At the r²SCANh level, ordered Sc₀.₂₅Al₀.₇₅N in P4̄3m (remark: doubtful: it includes the strain energy of another functional's geometry) shows an energy of mixing from AlN and ScN in the F-43m structure of 92.65 meV/atom.